Q: What does DD-PBE0 on r²SCAN geometries give for amorphous TiSi2O6 with one added Ir atom (charge 0, mean over cells' lowest sites) (remark: not checked against measurements; a learned potential made the glass; the glass settled further in some cells)?
A: The solution energy (against a free Ir atom) is -2.60 eV.

Q: What does r²SCAN on HSE06 geometries give for Sn on Hf's site next to Ta on Hf's site in monoclinic HfO2 [P21/c] (charge 0, spin 1/2, about C1 symmetry, nucleus: Sn with 7 O at 2.05 to 2.44 Å, part of the defect and with the most spin) (remark: this charge is never the stable one; the isotropic part lacks core polarization)?
A: The isotropic ¹¹⁹Sn hyperfine coupling a is -24387 MHz and the axial ¹¹⁹Sn hyperfine coupling b (A∥ = a + 2b) is -55.9 MHz.

Task: estimate the ωB97M-V//ωB97X-D3(BJ) result for the post-reaction complex of the abstraction Al(C2H5)3 + NH2 → Al(C2H4)(C2H5)2 + NH3 in the gas phase (doublet) (remark: not checked against measurements).
Answer: enthalpy at 298 K relative to the separated reactants -157.9 kJ/mol

Q: What does r2SCAN meta-GGA give for P21/c Hf0.5Zr0.5O2 with 6.25% of the cations replaced by La and 6.25% by Ta (clamped to the polar phase's (001) plane at +2% biaxial strain, in its own lowest orientation, one quasi-random Hf14Zr14La2Ta2O64 cell) (remark: not checked against measurements)?
A: The energy relative to the polar Pca21 film is -67.4 meV per formula unit.

Q: What does PBEsol at r²SCAN's lattice give for Au on Si's site next to interstitial Li in diamond cubic Si [Fd-3m] (charge -2, C3v symmetry)?
A: The bond length Li-Au (at the defect, 64-site cell, one k-point) is 2.418 Å.

Q: What does DFT (PBEsol) give for Si diffusion along the Rh(111)/O-terminated α-quartz SiO2(0001) coincidence interface (matched at 13:4 surface cells, rotated by 13.9°, SiO2 strained by -1.5% and -1.5%) (remark: the same calculation in r2SCAN missed its lab check; an idealized interface; metastable, as the host can rebuild around the defect; may depend on the cell's width)?
A: The activation energy including any defect formation (along [-101]) is 2.93 eV, the activation energy including any defect formation (along [1-21]) is 2.93 eV, the activation energy in the easiest direction minus the bulk's is -0.31 eV and the activation energy in the easiest direction minus the bulk's, plus the segregation energy is -3.10 eV.

Task: estimate the r²SCAN molecular dynamics result for the recoil ejection of Si from the surface of bare CoSi2(111), ending in a Si-Co-Si trilayer (kick along the outward normal to the Si atom, which has 3 Si-Si and 3 Si-Co bonds to the surface and is outermost, 1.10 nm² cell at 0 K, one trajectory after a recoil of 6.962 eV).
Answer: force pulling the Si back (at 89.27 fs) 0.60 eV/Å and force pulling the Si back (at 121.07 fs) 0.30 eV/Å

Q: What does r2SCAN meta-GGA give for Si at the coincidence interface of Ir(111) with Ti(0001) (one solute atom per 1.02 nm², matched at 16:13 surface cells, rotated by 13.9°, Ti strained by 2.7% and 2.7%) (remark: this method missed its lab check; an idealized interface, with no sites tried inside the Ti; the interface's composition is only metastable; a lower structure may exist; the conductor would break within itself first)?
A: The Rice-Wang change in the work of separation per solute atom (negative if embrittling) (solute on the Ir fracture surface) is -0.77 eV and the change in the work of separation per area (solute on the Ir fracture surface) is -0.12 J/m².

Task: estimate the r²SCAN+rVV10 result for one Se atom on free-standing graphene with a four-atom hole (one C and its three neighbours) (where it lands) (remark: bonds of the sheet break open).
Answer: distance from the sheet's mid-plane 1.01 Å, Bader charge of Se 0.51 e, magnetic moment in the PAW sphere of Se 0.00 μB, shortest distance from the guest Se to the sheet's C 1.84 Å, largest displacement of an atom of the sheet 0.62 Å and net spin moment 0.00 μB

Q: What does DD-RSH-CAM give for interstitial Ta in hafnon (hafnium silicate) (remark: a lower state may be missing; spin-orbit coupling matters here, and is left out; less sure for a partly filled d or f shell; this method missed its lab check)?
A: The transition level above valence band (-1/-2) is 7.40 eV, the transition level below conduction band (-1/-2) is 1.49 eV, the transition level above valence band (-4/-5) is 7.74 eV and the transition level below conduction band (-4/-5) is 1.15 eV.

Q: What does r²SCAN+rVV10 give for the reaction OMe* → H2C=O* + H* (ligand's decomposition on a metal; following MeOH → OMe* + H) on bare Ta(110) facet (1.23 nm² cell)?
A: The Bader charge of the reacting C atom at the transition state is 0.31 e, the Bader charge of the reacting O atom at the transition state is -1.26 e and the Bader charge of the reacting H atom at the transition state is -0.23 e.

Q: What does r²SCAN-D4/SMD//B3LYP-D4 give for the aqueous cleavage of the Si-N bond of SiF3-N(CH3)2 (a cluster model of SiCN) by HF (3 further explicit waters, etchant at 1 mol/L, associative path) (remark: this method missed its lab check; in ωB97M-V/SMD it lies below a neighboring minimum, so is no barrier from that side)?
A: The Gibbs energy of the second transition state relative to the separated reactants (2 H transfers, 25 °C) is -2.5 kJ/mol.

Task: estimate the r2SCAN meta-GGA result for a pair made of F replacing O and F replacing O in α-quartz germanium dioxide [P3121] (in its lowest form at each charge) (remark: not checked against measurements).
Answer: lowest principal value of the elastic dipole (positive if it expands the crystal) (charge 0) -3.1 eV, middle principal value of the elastic dipole (positive if it expands the crystal) (charge 0) 3.1 eV and highest principal value of the elastic dipole (positive if it expands the crystal) (charge 0) 3.7 eV

Task: estimate the harmonic transition-state theory on optB88-vdW//rev-vdW-DF2 result for the reaction Ir(C2H4)2(acac)* → Ir(C2H4)(acac)* + C2H4* on Ir(211) precovered with 7.7 CO per nm² (1.82 nm² cell, acac: acetylacetonate) (remark: the same calculation in rev-vdW-DF2 missed its lab check on clean surfaces' barriers; DFT didn't follow the whole path; may be too fast, as any rise to the separated fragments isn't counted).
Answer: log10 of the forward rate constant in s⁻¹ (200 °C) -0.8, log10 of the forward rate constant in s⁻¹ (300 °C) 1.7, log10 of the forward rate constant in s⁻¹ (400 °C) 3.4 and log10 of the reaction probability per collision from the gas (300 °C, if the layer doesn't block it) -9.1

Task: estimate the r²SCAN+rVV10 result for La-doped antipolar orthorhombic Pbca HfO2 with 12.5% La on the cation sites and 3.12% charge-compensating O vacancies on the O sites (clamped to the polar phase's (111) plane at +2% biaxial strain, in its own lowest orientation, one quasi-random Hf28La4O62 cell) (remark: not checked against measurements).
Answer: shortest edge of the pseudocubic cell 5.108 Å, middle edge of the pseudocubic cell 5.184 Å and longest edge of the pseudocubic cell 5.303 Å

Task: estimate the HSE06 ΔSCF on r²SCAN geometries result for an O atom (neighbours Ga at 1.88 Å (which has 5 O), In at 2.07 Å (5 O), In at 2.22 Å (6 O); 3.53 Å from the defect) at an O vacancy (charge +2; the missing O was bonded to 2 In and 1 Ga; nearest metals Ga at 2.6 Å, In at 2.6 Å, In at 2.8 Å, In at 3.2 Å and In at 3.4 Å) in a-InGaO (In:Ga = 2:1) (remark: not checked against measurements; a learned potential made the glass; includes a lasting rearrangement of the glass; without the cell's charged background, about 0.2 eV higher per unit of positive charge).
Answer: core-level O 1s binding-energy shift (relative to its element's mean in the defect-free film) -0.22 eV

Q: What does DD-RSH-CAM give for interstitial Ru in ordered Ga0.75Al0.25P [P-43m] (an ordered alloy) (remark: a lower state may be missing; a charge may not be stable; a further charge may be stable; this method missed its lab check)?
A: The lowest stable charge is -2 e.

Task: estimate the r²SCAN on r²SCAN+rVV10 geometries result for a C atom (in C7H12NOZr; bonded to 3 H and N; one of 2 alike) of the adsorbed product of the step O-Zr(C5H5)(NMe2)2* + H2O → O-Zr(C5H5)(NMe2)(OH)* + HNMe2 (earlier: ZrCp(NMe2)3 binds at O-H and loses NMe2 as HNMe2) on amorphous Ta2O5 with 4.7 OH groups/nm² (coverage 0.79 per nm²) (remark: one small patch, and a learned potential made the glass; the surface is metastable, as it has a lower form; the product may have lower forms).
Answer: Bader charge of C (ground state) 0.47 e, Bader charge of C (with the core hole, counting its charge) -0.72 e and adsorbate's gain of Bader electrons with the core hole (which overstates the charge transfer) 0.10

Task: estimate the r²SCAN-D4//ωB97X-D3(BJ) result for the pre-reaction complex of the gas-phase protolysis Zr(NH2)3Cl + NH3 → Zr(NH2)4 + HCl (singlet) (remark: not checked against measurements).
Answer: enthalpy at 298 K relative to the separated reactants -57.9 kJ/mol

Q: What does HSE06 (partly with r²SCAN force constants) + T-matrix and Boltzmann transport give for F on P's site in zinc-blende BP [F-43m] (charge -1, 1 unpaired electron, F relaxed off the site, no free-carrier scattering) (remark: the same calculation in r2SCAN missed its lab check on dopants that give free carriers; leaves out scattering by the defect's spin or reorientation; from a small supercell, whose images affect the defect strongly)?
A: The threshold defect concentration (lowering the lattice thermal conductivity at 300 K by 10%) is 1.7e+18 cm⁻³ and the threshold defect concentration (lowering the lattice thermal conductivity at 300 K by 50%) is 2.9e+19 cm⁻³.

Q: What does rev-vdW-DF2 give for CH3CH2I adsorbed on Mo(110) already carrying 10.7 F adatoms per square nanometre (1.12 nm² cell) (remark: this method missed its lab check on clean surfaces; the layer has a lower arrangement that the search missed)?
A: The adsorption energy (negative if bound) is -1.00 eV and the change in adsorption energy from the clean surface (positive if weaker) is 0.40 eV.

Q: What does r²SCAN+rVV10 on rev-vdW-DF2 geometries give for an ordered monolayer of the phosphonic acid C12H27O3P (R-PO(OH)2 → RPO3H* + ½ H2, R = dodecyl) on clean Pt(111) single-crystal surface (4.28 molecules per nm², 2 per cell) (remark: not checked against measurements)?
A: The reaction energy per molecule (from the uncoated surface and the gas, negative if favourable) is -1.93 eV and the work function of the uncoated surface is 5.84 eV.

Task: estimate the transition-state theory with Eckart tunneling on r²SCAN-D4//ωB97X-D3(BJ) result for the reaction of gaseous SiH2(CH3)(N(CH3)2) with AlH3 to give SiH3N(CH3)2 and AlH2(CH3) (remark: not checked against measurements).
Answer: log10 of the rate constant in cm³ molecule⁻¹ s⁻¹ (100 °C, high-pressure limit) -20.2, log10 of the rate constant in cm³ molecule⁻¹ s⁻¹ (200 °C, high-pressure limit) -19.0, log10 of the rate constant in cm³ molecule⁻¹ s⁻¹ (300 °C, high-pressure limit) -18.1 and log10 of the rate constant in cm³ molecule⁻¹ s⁻¹ (400 °C, high-pressure limit) -17.5

Q: What does RPBE//r²SCAN+rVV10 give for the reaction O-Mn(iPr-amd)* + N2H4 → O-Mn(NHNH2)* + HiPr-amd (co-reactant's ligand exchange; following O-H* + Mn(iPr-amd)2 → O-Mn(iPr-amd)* + HiPr-amd; the grafted Mn is bonded to one O and one OH of the surface; iPr-amd = N,N'-diisopropylacetamidinato) on SiO2(101) surface (α-cristobalite) bearing 4.9 OH/nm² as single silanols (1.63 nm² cell) (remark: not checked against measurements)?
A: The adsorption energy before reaction (negative if bound) is -0.56 eV, the reaction energy (from the separated reactants to the separated products) is 0.08 eV, the reaction energy (from the separated reactants to the adsorbed products, before desorption) is -0.27 eV and the desorption energy of the gaseous product is 0.35 eV.

Q: What does PBEsol on HSE06 geometries give for a Ga vacancy (charge +3; 3.4 Å into the GaN from the interface at the Ga face (0001) of GaN; nearest its centre are N at 0.6 Å, N at 1.7 Å and N at 1.7 Å) in a stack of Al2O3-on-GaN heterostructure with (0001) substrate orientation (remark: atoms' shifts narrowly missed their lab check; one small model of the interface; the glass has partly ordered; includes a wider rearrangement of the stack; atoms move off their sites)?
A: The initial-state Ga 2p binding-energy shift caused by the defect (one atom 3.1 Å from the defect's centre, the lower in value of 2 sorts there) is 0.28 eV, the initial-state Ga 2p binding-energy shift caused by the defect (one atom 3.1 Å from the defect's centre, the higher in value of 2 sorts there) is 1.15 eV, the initial-state Ga 2p binding-energy shift caused by the defect (one atom 3.2 Å from the defect's centre) is 0.21 eV, the initial-state Ga 2p binding-energy shift caused by the defect (mean over 2 atoms 3.3 Å from the defect's centre, the 3rd highest in value of 3 sorts there) is 0.72 eV, the initial-state Ga 2p binding-energy shift caused by the defect (one atom 3.3 Å from the defect's centre, the 2nd highest in value of 3 sorts there) is 1.08 eV and the initial-state Ga 2p binding-energy shift caused by the defect (mean over 2 atoms 3.3 Å from the defect's centre, the highest in value of 3 sorts there) is 1.19 eV.

Task: estimate the DLPNO-CCSD(T)/CBS//B3LYP-D4 plus ωB97M-V/SMD solvation result for NH3-mediated hydrolytic cleavage of the Si–H bond of SiH3-H in water (3 further explicit waters, etchant at 1 mol/L, associative path) (remark: this method missed its lab check; in ωB97M-V/SMD it lies below a neighboring minimum, so is no barrier from that side).
Answer: Gibbs energy of the third transition state relative to the separated reactants (H transfer, 25 °C) 89.7 kJ/mol

Task: estimate the PBE0-D3(BJ)/SMD//B3LYP-D4 result for aqueous acid attack by H3O⁺ on cluster-modeled SiCN (SiF3-N(CH3)SiH3) with hydrolytic Si-N bond rupture (3 further explicit waters, etchant at 1 mol/L, an alternative to the lowest path found, associative path) (remark: this method missed its lab check; rough, as a constrained structure stands in for a saddle; ωB97M-V's Si-N barriers are far below those from measured etch rates).
Answer: Gibbs energy barrier at 25 °C (largest rise from the reactants or any minimum reached first) 60.2 kJ/mol

Task: estimate the HSE06 hybrid DFT result for B on Si's site next to O on N's site in Si2N2O [Cmc21] (in its lowest form at each charge) (remark: the supercell may bias an open shell's anisotropy; not checked against measurements).
Answer: lowest principal value of the elastic dipole (positive if it expands the crystal) (charge +1, Fermi level at the valence band top) -13.9 eV, middle principal value of the elastic dipole (positive if it expands the crystal) (charge +1, Fermi level at the valence band top) -8.4 eV and highest principal value of the elastic dipole (positive if it expands the crystal) (charge +1, Fermi level at the valence band top) 0.8 eV

Task: estimate the rev-vdW-DF2 result for a single Mo adatom on monolayer h-BN under 1.5% of biaxial tension (remark: the same calculation in r2SCAN+rVV10 missed its lab check on metal adatoms).
Answer: adsorption energy from the free atom (negative if bound) -0.268 eV

Task: estimate the r2SCAN meta-GGA result for a free-standing 0.86 nm diameter [110] nanowire of Nb3Al [Pm-3n] (24 atoms per repeat, as Al6Nb18) (remark: magnetic here, unlike the bulk, perhaps spuriously).
Answer: mean change in bond length on relaxing from the ideal cut -3.3 % and largest distance between nuclei across the wire 7.5 Å

Task: estimate the HSE06+D3(BJ)//r²SCAN+rVV10 result for Mo2 cluster adsorbed on the clean (001) surface of monoclinic WO3 (lowest form found, unreacted with the surface) (remark: the same calculation in r2SCAN+rVV10 missed its lab check; may include a change of the surface itself).
Answer: binding energy per atom against free atoms (positive if bound) 3.49 eV

Task: estimate the DFT (PBEsol) result for amorphous Mo60Si15O25 (melt-quenched) (remark: a learned potential made the glass).
Answer: typical distance from Si to the nearest Si 2.97 Å, typical distance from Si to the nearest O 2.95 Å, typical distance from Si to the nearest Mo 2.48 Å, typical distance from O to the nearest O 2.54 Å, typical distance from O to the nearest Mo 2.04 Å and typical distance from Mo to the nearest Mo 2.56 Å